Simulation summary

Crystal; Symmetry; Theory; Result
tetragonal Zn2HgMgS4; #121; r²SCAN; formation energy per atom -0.94 eV atom⁻¹
La3ONS2; C2/m; r²SCAN; cv at 298 K 0.305 J/(g K)
tetragonal In2AgSbTe2; #119; HSE06 + SOC; "Seebeck coefficient S of the undoped material at 300 K -374 uV/K; Seebeck coefficient S of the undoped material at 600 K -190 uV/K; Seebeck coefficient S of the undoped material at 900 K -132 uV/K"
orthorhombic Ba2SiO4; Pnma; r²SCAN; "1D u_rms(Ba) at 0 K 0.038 angstrom; 1D u_rms(Si) at 0 K 0.042 angstrom; 1D u_rms(O) at 0 K 0.065 angstrom"